HCOOH adsorbed on fluorinated monoclinic HfO2(-111), with 18.3 F per nm², coverage 0.76 per nm², intact by r²SCAN+rVV10 (remark: the surface is metastable, as it has a lower form; a bond of the surface opens) → d_min(O_ads-Hf_surf) 2.20 Å, shortest O-H···F hydrogen bond length, from adsorbate H to acceptor F 1.57 Å, largest change in C-O bond length on adsorption -0.057 Å, largest change in O-H bond length on adsorption 0.031 Å, largest change in C-H bond length on adsorption -0.006 Å